Calculated properties

Task: estimate the HSE06 result for Ba at the Cs position (14-fold site) in rhombohedral Cs<sub>5</sub>CuAs<sub>2</sub> (No. 166) (sublattice concentration 1/20) (remark: doubtful: a label or description may not fit the structure that was computed).
Answer: mean distance between the dopant and its 14 nearest neighbours 4.140 angstrom

Task: estimate the r²SCAN result for Bi at the Mn position in hexagonal MnCoGe (sublattice concentration 1/12) (remark: doubtful: the cell, or its vacuum, may be too small for this result).
Answer: mean distance between the dopant and its 14 nearest neighbours 2.973 angstrom

Task: estimate the r²SCAN result for Mn substituting for Mg (14-fold site) in Mg4Au5Cu (P4/mmm) (25% Mn).
Answer: mean distance between the dopant and its 14 nearest neighbours 2.945 angstrom and relative change in volume per atom -1.050 %